Computed values

compound & symmetry & functional & remark & result \\
\hline
Sr10Al4Si6O & Immm & r2SCAN meta-GGA & metallic, and in good metals electrons carry most of the heat & bulk-to-shear modulus ratio 1.37; P-wave velocity V$_{P}$ 5.16 km s⁻¹; S-wave velocity V$_{S}$ 3.13 km s⁻¹; average elastic wave velocity v$_{m}$ 3.46 km s⁻¹; Debye temperature (Θ$_{D}$) 338 K; κ$_{min}$ 0.68 W/mK \\
BiCr$_{4}$Se$_{8}$ & R$\bar{3}$m & r2SCAN meta-GGA & - & μ$_{0M}$ 0.41 T; DOS spin polarization at E$_{F}$ 82 % \\
Zr$_{2}$Ru$_{5}$SiB$_{2}$ & P4/mbm & r2SCAN meta-GGA & - & reflectance at 450 nm 49 %; reflectance at 550 nm 48 %; reflectance at 633 nm 49 %; reflectance at 650 nm 50 % \\
Li2TiIr2ZnGa2 & P-4m2 & r2SCAN meta-GGA & - & electric field gradient V$_{zz}$ at Li 0.01 ×10²¹ V/m²; electric field gradient V$_{zz}$ at Ti -1.27 ×10²¹ V/m²; EFG asymmetry parameter η at the Ti site 0.00; magnitude of C$_{Q}$(Ti) 7.57 MHz; frequency of the uppermost Ti NQR line 1.62 MHz; electric field gradient V$_{zz}$ at Zn 1.47 ×10²¹ V/m² \\
BaPt$_{2}$BiSb & P2$_{1}$/m & r²SCAN+rVV10 & - & electric field gradient V$_{zz}$ at Ba 4.14 ×10²¹ V/m²; EFG asymmetry parameter η at the Ba site 0.14; magnitude of C$_{Q}$(Ba) 23.6 MHz; frequency of the uppermost Ba NQR line 11.8 MHz; electric field gradient V$_{zz}$ at Bi -36.3 ×10²¹ V/m²; EFG asymmetry parameter η at the Bi site 0.32 \\
Rb$_{2}$PbZnI$_{6}$ & R3 & r²SCAN+rVV10 & - & electron occupation of the 4p subshell per rubidium atom 6.0; occupied Rb 4p band center relative to the valence band maximum -10.18 eV; electron occupation of the 6s subshell per lead atom 2.0; occupied Pb 6s band center relative to the valence band maximum -6.65 eV; electron occupation of the 6p subshell per lead atom 1.7; electron occupation of the 3d subshell per zinc atom 10 \\
CaPb$_{4}$S$_{5}$ & Immm & r²SCAN+rVV10 & - & computed band-gap energy 1.04 eV \\
C$_{16}$H$_{10}$CoN$_{12}$ & C2/m & r²SCAN+rVV10 & - & electron occupation of the 1s subshell per hydrogen atom 0.6; occupied H 1s band center relative to the valence band maximum -6.66 eV \\
C$_{12}$H$_{12}$N$_{4}$O$_{8}$P$_{2}$Zn$_{2}$ & P2$_{1}$/c & r²SCAN+rVV10 & - & electron occupation of the 2p subshell per oxygen atom 5.1; occupied O 2p band center relative to the valence band maximum -3.03 eV; electron occupation of the 2p subshell per nitrogen atom 3.5; occupied N 2p band center relative to the valence band maximum -5.27 eV; electron occupation of the 1s subshell per hydrogen atom 0.6; occupied H 1s band center relative to the valence band maximum -6.44 eV \\
Y$_{3}$Cu$_{2}$Al & P4/mmm & r2SCAN meta-GGA & - & plasma frequency ω$_{p}$ 3.49 eV; rms electron group velocity at E$_{F}$ 3.95 ×10⁵ m/s; ρ$_{0λ}$ product 17.6 ×10⁻¹⁶ Ω m²; smallest intraband plasma frequency 3.03 eV; maximum Drude plasma frequency 3.70 eV; electrical resistivity times electron mean free path (ρ·λ) for transport along the best axis 16.1 ×10⁻¹⁶ Ω m² \\
SrAgNiF$_{6}$ & P2$_{1}$/c & HSE06 hybrid DFT & - & computed band-gap energy 1.76 eV \\
BaAg$_{2}$In$_{2}$ & I4/mmm & r2SCAN meta-GGA & - & lightness (L*) 82; colour parameter a* -1; CIE 1976 b* coordinate 4; chroma C* 4 \\